Simulation summary

LDA gives polar orthorhombic (Pca21) HfO2 with Sc on 18.8% of the cation sites and compensating vacancies on 4.69% of the O sites (stress-free, one quasi-random Hf26Sc6O61 cell, single domain, axis 1 the long one and 3 along the polarization as counted from fluorite) (remark: not checked against measurements; the polar phase is strongly distorted; a more distorted form of the stress-free polar phase is lower; functionals disagree widely) a piezoelectric constant e33 of 1.97 C/m².
HSE06 gives polar orthorhombic (Pca21) ZrO2 with Al on 6.25% of the cation sites, Gd on 6.25% of the cation sites and compensating vacancies on 3.12% of the O sites (stress-free, one quasi-random Zr28Al2Gd2O62 cell, single domain, axis 1 the long one and 3 along the polarization as counted from fluorite) (remark: not checked against measurements; a more distorted form of the stress-free polar phase is lower) a piezoelectric constant e33 of -1.87 C/m², a piezoelectric constant e31 of -2.10 C/m², a piezoelectric constant e32 of -1.71 C/m², a piezoelectric constant e15 of -0.29 C/m² and a piezoelectric constant e24 of 0.76 C/m².
r2SCAN+rVV10 gives polar orthorhombic (Pca21) ZrO2 with Ge on 6.25% of the cation sites ((001) film at -1% biaxial strain, one quasi-random Zr30Ge2O64 cell, single domain, axis 1 the long one and 3 along the polarization as counted from fluorite) (remark: not checked against measurements) a piezoelectric constant e33 of -1.62 C/m², a piezoelectric constant e31 of -1.86 C/m², a piezoelectric constant e32 of -2.23 C/m², a piezoelectric constant e15 of -0.25 C/m² and a piezoelectric constant e24 of 0.94 C/m².
r2SCAN+rVV10 gives polar orthorhombic ZrO2 with Ti substituting for 12.5% of the cations (σ = 0, Zr28Ti4O64 SQS (one configuration), monodomain, direction 1 = longest axis, direction 3 = +P defined from the fluorite structure) (remark: not checked against measurements) a piezoelectric constant e33 of -2.85 C/m², a piezoelectric constant e31 of -4.27 C/m², a piezoelectric constant e32 of -3.27 C/m², a piezoelectric constant e15 of -0.55 C/m² and a piezoelectric constant e24 of 0.67 C/m².
r2SCAN+rVV10 gives polar Pca2₁ Hf0.5Zr0.5O2 containing Ga on 6.25% of cation sites together with compensating O-site vacancies on 1.56% of O sites (single-domain (001) epitaxial film at -2% in-plane biaxial strain, single Hf15Zr15Ga2O63 SQS, 1 ∥ long axis, 3 ∥ polarization defined relative to the fluorite phase) (remark: not checked against measurements) a piezoelectric constant e33 of -0.47 C/m², a piezoelectric constant e31 of -0.47 C/m², a piezoelectric constant e32 of -1.62 C/m², a piezoelectric constant e15 of 0.04 C/m² and a piezoelectric constant e24 of 0.97 C/m².
r2SCAN+rVV10 predicts that lanthanum-doped wurtzite GaN (33.3% of cation sites) ((0001) monodomain film, in-plane biaxial strain +1%, a single quasi-random Ga32La16N48 configuration) (remark: not checked against measurements) has a piezoelectric constant e33 of 1.24 C/m², a piezoelectric constant e31 of -0.90 C/m², a piezoelectric constant e15 of -0.67 C/m² and a piezoelectric constant e31,f of a clamped film of -1.50 C/m².
r2SCAN+rVV10 predicts that Hf0.5Zr0.5O2:Sn (polar orthorhombic, Pca2_1) with Sn on 6.25% of cation sites and 3.12% of O sites vacant, the vacancies uncompensated (σ = 0, Hf15Zr15Sn2O62 SQS (one configuration), monodomain, direction 1 = longest axis, direction 3 = +P defined from the fluorite structure) (remark: not checked against measurements) has a piezoelectric constant e33 of -1.32 C/m², a piezoelectric constant e31 of -1.76 C/m², a piezoelectric constant e32 of -1.81 C/m², a piezoelectric constant e15 of -0.32 C/m² and a piezoelectric constant e24 of 0.61 C/m².
r²SCAN gives wurtzite AlN with Be on 16.7% of the cation sites and Si on 16.7% of the cation sites (stress-free, one quasi-random Al32Be8Si8N48 cell, single domain) (remark: not checked against measurements) a piezoelectric constant e33 of 1.21 C/m², a piezoelectric constant e31 of -0.36 C/m², a piezoelectric constant e15 of -0.16 C/m² and a piezoelectric constant e31,f of a clamped film of -0.67 C/m².
PBEsol gives scandium-doped wurtzite GaN (25% of cation sites) ((0001) monodomain film, in-plane biaxial strain -3%, a single quasi-random Ga36Sc12N48 configuration) (remark: not checked against measurements) a piezoelectric constant e33 of 0.67 C/m², a piezoelectric constant e31 of -0.66 C/m², a piezoelectric constant e15 of -0.45 C/m² and a piezoelectric constant e31,f of a clamped film of -0.93 C/m².
r2SCAN+rVV10 predicts that wurtzite GaN with Si on 12.5% of the cation sites and compensating vacancies on 4.17% of the cation sites (stress-free, one quasi-random Ga40Si6N48 cell, single domain) (remark: not checked against measurements) has a piezoelectric constant e33 of 0.82 C/m², a piezoelectric constant e31 of -0.40 C/m², a piezoelectric constant e15 of -0.31 C/m² and a piezoelectric constant e31,f of a clamped film of -0.59 C/m².
r2SCAN+rVV10 predicts that lanthanum-doped wurtzite Al0.67Sc0.33N (8.33% of cation sites) ((0001) monodomain film, in-plane biaxial strain +2%, a single quasi-random Al28Sc16La4N48 configuration) (remark: not checked against measurements) has a piezoelectric constant e33 of 2.94 C/m², a piezoelectric constant e31 of -0.62 C/m², a piezoelectric constant e15 of -0.30 C/m² and a piezoelectric constant e31,f of a clamped film of -2.63 C/m².
PBEsol gives wurtzite Zn0.67Mg0.33O with La on 12.5% of the cation sites and compensating vacancies on 6.25% of the cation sites (stress-free, one quasi-random Zn23Mg16La6O48 cell, single domain) (remark: not checked against measurements) a piezoelectric constant e33 of 1.35 C/m², a piezoelectric constant e31 of -0.28 C/m², a piezoelectric constant e15 of -0.34 C/m² and a piezoelectric constant e31,f of a clamped film of -0.95 C/m².